Calculated properties

Within r2SCAN+rVV10, Np-237 Moessbauer spectrometry of Cs3 Np1 S8 Sc3 [R3̄m] is found to have an isomer shift against NpAl2 (Np) of -6 mm/s.
Within r²SCAN, Np-237 Moessbauer spectrometry of Ag1 Cl6 Np1 Rb1 [P3̄1c] is found to have an isomer shift against NpAl2 (Np) of -4 mm/s.
Within r2SCAN+rVV10, Np-237 Moessbauer spectrometry of Ag1 Fr1 Np1 Se3 [Cmcm] is found to have an isomer shift against NpAl2 (Np) of 4 mm/s.
Np-237 Moessbauer spectrometry of Li2 Np1 Te4 Tl2 [C2/m] was studied in r2SCAN+rVV10, where its isomer shift against NpAl2 (Np) equals 5 mm/s.
Within r²SCAN, Np-237 Moessbauer spectrometry of In1 Np1 O6 Rb2 [Fm3̄m] is found to have an isomer shift against NpAl2 (Np) of -79 mm/s and a quadrupole coupling (Np) of 0.00 mm/s.
The 237Np Mössbauer spectrum of K2NpS3 [C2/m] was studied in r2SCAN+rVV10, where its isomer shift against NpAl2 (Np) equals -3 mm/s.
Np-237 Moessbauer spectrometry of K3 Np1 Sc3 Te8 [R3̄m] was studied in r2SCAN+rVV10, where its isomer shift against NpAl2 (Np) equals 3 mm/s.
Within r²SCAN, Np-237 Moessbauer spectrometry of K2 Np1 O6 Sn1 [Fm3̄m] is found to have an isomer shift against NpAl2 (Np) of -60 mm/s.
Np-237 Moessbauer spectrometry of Br6 K1 Li1 Np1 [P3̄1c] was studied in r²SCAN, where its isomer shift against NpAl2 (Np) equals -2 mm/s.
Within r²SCAN, Np-237 Moessbauer spectrometry of K3 N6 Np1 Th2 [C2/m] is found to have an isomer shift against NpAl2 (Np) of -62 mm/s, a quadrupole coupling (Np) of 130.94 mm/s, a field gradient Vzz (Np) of 66.9 ×10²¹ V/m² and a field gradient's asymmetry (Np) of 0.01.
Within r²SCAN, Np-237 Moessbauer spectrometry of F6 K1 Np1 [P3̄1c] is found to have an isomer shift against NpAl2 (Np) of -39 mm/s.
The 237Np Mössbauer spectrum of K2MgNpO6 [Fm-3m] was studied in r²SCAN, where its isomer shift against NpAl2 (Np) equals -89 mm/s and its quadrupole coupling (Np) equals 0.00 mm/s.
Within r2SCAN+rVV10, Np-237 Moessbauer spectrometry of K2 Np1 Pa1 S4 [P2/m] is found to have an isomer shift against NpAl2 (Np) of 23 mm/s.
The 237Np Mössbauer spectrum of Cs2KNpCl6 [R-3m] was studied in r²SCAN, where its isomer shift against NpAl2 (Np) equals 29 mm/s.
Np-237 Moessbauer spectrometry of Np2 Rb3 Te6 Tl1 [C2/m] was studied in r2SCAN+rVV10, where its isomer shift against NpAl2 (Np) equals 10 mm/s.
Within r2SCAN+rVV10, Np-237 Moessbauer spectrometry of Na1 Np1 Rb2 Se4 [P2/m] is found to have an isomer shift against NpAl2 (Np) of -11 mm/s.
Np-237 Moessbauer spectrometry of Am4 Np1 O10 [I4/mmm] was studied in r²SCAN, where its isomer shift against NpAl2 (Np) equals -19 mm/s.
Np-237 Moessbauer spectrometry of Li4 Np1 Se8 Y3 [R3̄m] was studied in r²SCAN, where its isomer shift against NpAl2 (Np) equals 22 mm/s.
Np-237 Moessbauer spectrometry of Cl8 Na2 Np1 Pu1 [P2/m] was studied in r²SCAN, where its isomer shift against NpAl2 (Np) equals 30 mm/s.
Np-237 Moessbauer spectrometry of Na4 Np3 S8 V1 [R3̄m] was studied in r²SCAN, where its isomer shift against NpAl2 (Np) equals 11 mm/s.
Np-237 Moessbauer spectrometry of Cd1 Np1 Rb1 Te3 [P2₁/m] was studied in r2SCAN+rVV10, where its isomer shift against NpAl2 (Np) equals 24 mm/s.
Within r2SCAN+rVV10, Np-237 Moessbauer spectrometry of Ac2 Np1 S6 Tl2 [C2/m] is found to have an isomer shift against NpAl2 (Np) of -3 mm/s.